Computed values

Crystal, Space group, System, Method, Surface energy per unit area [J m⁻²]
Ir3Ge7, Im-3m, (321) surface, r²SCAN, 1.04